Simulation summary

1. TiZr3 (Pm-3m): EAM (force field) volume 21.7 A^3/atom
2. trigonal HfPtSe3Te (P3m1): rVV10 (remark: without LO-TO splitting) highest-frequency Γ mode without LO–TO splitting 202 cm^-1
3. monoclinic HfNbMo2 (Pm), fixed TiNbMo2 cell: GGA-PBEsol electronic DOS in a window of about ±0.2 eV centered on the Fermi energy 0.907 states/eV per atom, avg. Fermi velocity vF 4.774 10⁵ m/s, free-carrier plasma energy averaged over all directions 7.383 eV, direction-averaged resistivity scaling figure of merit (ρ0λ) 5.981 10⁻¹⁶ Ω m²
4. cubic ZnPtSb (F-43m): rSCAN electronic DOS in a window of about ±0.2 eV centered on the Fermi energy 0.327 states/eV per atom, avg. Fermi velocity vF 9.748 10⁵ m/s
5. rhombohedral Cd4Mg3Se2Te5 (R3m): r²SCAN volume 32.6 A^3/atom
6. Zr2CuSn (P4/mmm): GGA-PBEsol (remark: without LO-TO splitting) highest-frequency Γ mode without LO–TO splitting 244 cm^-1
7. tetragonal RbNiSe2 (I-4m2): HSE bulk modulus B 32 GPa
8. tetragonal ordered Mg0.5Zn0.5Te (I-42d), under biaxial strain of +1% in the (110) plane: r²SCAN volume 31.5 A^3/atom
9. tetragonal SrAu2MgSn (I-4m2), fixed SrAu2ZnSn cell: GGA-PBEsol ρ(300 K) 21.7 μΩ cm
10. SO3 (P21/c), +3% biaxial strain in the (010) plane: G0W0+BSE Eb^exc of the direct-exciton ground state 2.452 eV, lowest bright exciton energy 7.845 eV, refractive index at 589 nm including excitonic effects 1.572
11. monoclinic ordered Rb0.5Cs0.5AgAuP (C2): PET-OMat-S (machine-learned potential) formation energy -0.34 eV per atom
12. K2NiF4-type calcium orthosilicate, [001]–[100] shear strain: +1.5%: rigid-ion Morse (force field) strain energy Es 0.623 meV/atom, shear stress component 1.209 GPa
13. alpha-cristobalite germanium(IV) oxide (P4_12_12), under biaxial strain of +1% in the (110) plane: DFT-LDA calculated minimum direct band gap 3.640 eV; vs measured: unstrained GeO2 (rutile, P42/mnm): band gap = 4.68 eV
14. SrYAgSe3 (Cmcm): HLE16 directionally averaged hole effective mass (harmonic mean) 0.660 m_e
15. tetragonal SrPtGe3 (I4mm), uniaxial strain ∥ [001]: +1.2%: HSE volume 20.6 A^3/atom
16. trigonal TiSi2O6 (P-31m): vdW-DF2 volume 9.3 A^3/atom